{"compound": "the gas-phase reaction ZnMe(SiMe3) → ZnMe + SiMe3", "method": "PBE0-D3(BJ)", "Zn-Si distance to the leaving ligand in the reactant [Å]": 2.372, "total Wiberg-Mayer bond order to the leaving ligand": 0.62, "relaxed force constant of the bond that breaks [N/m]": 128, "Bader charge on the leaving ligand in the reactant [e]": -0.06, "electronic dissociation energy to unrelaxed fragments [kJ/mol]": 279}